DFT results

O* on Al/Cu-terminated η2-CuAl(001) (b < c < a), simulation cell of 1.23 nm² in the surface plane | optB88-vdW//rev-vdW-DF2 (remark: not checked against measurements; the surface itself rearranges; lies above a mixture of thinner and denser layers in rev-vdW-DF2) | E$_{form}$ per adsorbate (mean, 4.1 nm⁻², O$_{2}$(g) reference): -4.05 eV
CHC adsorbates on θ-CuAl$_{2}$(101) with Al/Cu termination, simulation cell of 1.41 nm² in the surface plane | rev-vdW-DF2 (remark: not checked against measurements) | average formation energy per adsorbate at a coverage of 0.7 nm⁻², relative to gas-phase CH$_{4}$ and H$_{2}$: 3.43 eV | average formation energy per adsorbate at a coverage of 2.8 nm⁻², relative to gas-phase CH$_{4}$ and H$_{2}$: 3.25 eV | average formation energy per adsorbate at a coverage of 4.3 nm⁻², relative to gas-phase CH$_{4}$ and H$_{2}$: 3.23 eV